Computed values

When Na2NbSbO6 [R3] is calculated with HSE, the calculated minimum vertical gap between the valence and conduction bands is 4.52 eV.

When IrMoSi [Pnma] is calculated with GGA-PBE, the E_f is -0.5 eV atom⁻¹.

We ran HSEsol on BaGe2S5 [P31m] and found that its total magnetic moment per atom is 0.0 μB/atom.

We ran r2SCAN with spin-orbit coupling on 2H-CdI2 and found that its VBM spin splitting (r2SCAN) is 0.000 meV, its Rashba spin-orbit coupling strength at the top of the valence band in r2SCAN is 0.00 eV Å, its r2SCAN spin splitting at the conduction band minimum is 0.000 meV, its CBM Rashba splitting parameter calculated with r²SCAN is 0.00 eV Å and its valley splitting energy at the top of the valence band with the r2SCAN meta-GGA is 0.000 meV.

When Cr2CsS2 [I4/mmm] is calculated with GGA-PBE, the mean atomic volume is 22 Å3/atom.

We ran r²SCAN on Ca2MgN2 [I4/mmm] and found that its E_f is -0.8 eV atom⁻¹.

When CeNF [P4/nmm] is calculated with r²SCAN, the total magnetic moment per atom is 0.0 μB/atom.

When TaTiSe [P4/nmm] is calculated with optB86b-vdW, the E_f is -0.8 eV atom⁻¹.

When Mn2SbTe [I-42d] is calculated with r²SCAN, the largest atomic magnetic moment is 4.31 Bohr magnetons, the volume magnetization μ0M is 0.85 T, the magnitude of the spin polarization at the Fermi level is 100 % and the energy of the lowest non-ferromagnetic order relative to the ferromagnetic state is 56.9 meV per magnetic atom.

When TlOCl [Pmmn] is calculated with r²SCAN, the mean atomic volume is 22 Å3/atom.

We ran GGA-PBE on MgPbF6 [R-3] and found that its shear modulus is 22 GPa and its modulus of elasticity is 47 GPa.

We ran GGA-PBE on CuNaK2O2 [P42/mnm] and found that its crystallographic density Dx is 2.67 g/cm^3 and its E_coh per atom is 3.15 eV atom⁻¹.